Simulation summary

AgCu2Al (Pmm2) by SCAN+rVV10 → density of electronic states g(E) within roughly 0.2 eV on either side of the Fermi level 0.254 states/eV per atom, mean Fermi velocity ⟨v_F⟩ 11.11 10⁵ m/s
Ba₄SiP (P4/mmm, #123) by DFT (LDA) → density of electronic states g(E) within roughly 0.2 eV on either side of the Fermi level 0.818 states/eV per atom
Zr₂Ta₂CN (P2/m, #10) by DFT (LDA) → density of electronic states g(E) within roughly 0.2 eV on either side of the Fermi level 0.553 states/eV per atom
In3GaSe6 (R3) by DFT-PBEsol → density of electronic states g(E) within roughly 0.2 eV on either side of the Fermi level 0.136 states/eV per atom
VW₂ (I4/mmm, #139), +4.5% shear strain between [001] and [110] by DFT-HSE06 → density of electronic states g(E) within roughly 0.2 eV on either side of the Fermi level 0.387 states/eV per atom, mean Fermi velocity ⟨v_F⟩ 7.556 10⁵ m/s, energy difference ΔE with respect to the unstrained lattice 7.042 meV atom⁻¹, shear stress component 3.335 GPa
CaPt₃B (P4mm, #99), on the lattice of LaPt3B by r2SCAN+D3(BJ)-ATM → density of electronic states g(E) within roughly 0.2 eV on either side of the Fermi level 0.343 states/eV per atom
MnFeSe₂ (P4̄m2, #115), on the lattice of MnFeS2 by rVV10+SOC (remark: doubtful) → density of electronic states g(E) within roughly 0.2 eV on either side of the Fermi level 0.649 states/eV per atom, maximum atom-resolved spin moment 2.978 μB, maximum absolute local orbital moment 0.074 μB
WRu₂Cu (P4/mmm, #123) by WC → density of electronic states g(E) within roughly 0.2 eV on either side of the Fermi level 1.184 states/eV per atom, mean Fermi velocity ⟨v_F⟩ 3.781 10⁵ m/s
Zr₃FeRh₂ (P4/mmm, #123) by vdW-DF2 → density of electronic states g(E) within roughly 0.2 eV on either side of the Fermi level 0.876 states/eV per atom, spin polarisation of the electronic states near the Fermi level 11.67 %, maximum atom-resolved spin moment 1.097 μB
ZrNbSb (I4/mmm, #139), +2% biaxial strain in the (100) plane, other dimensions held by DFT-r2SCAN → density of electronic states g(E) within roughly 0.2 eV on either side of the Fermi level 0.559 states/eV per atom, energy difference ΔE with respect to the unstrained lattice 15.17 meV atom⁻¹, average in-plane normal stress (+ tensile, − compressive) 5.431 GPa
TaWTi2C4 (P3m1) by DFT-r2SCAN → density of electronic states g(E) within roughly 0.2 eV on either side of the Fermi level 0.491 states/eV per atom
NbIrCo2 (P4/mmm) by N12 → density of electronic states g(E) within roughly 0.2 eV on either side of the Fermi level 0.843 states/eV per atom, mean Fermi velocity ⟨v_F⟩ 3.132 10⁵ m/s, Voigt–Reuss–Hill shear modulus 143.4 GPa, Hill Young's modulus E_H 366.6 GPa, elastic stiffness constant C11 425.9 GPa, elastic stiffness constant C12 231.8 GPa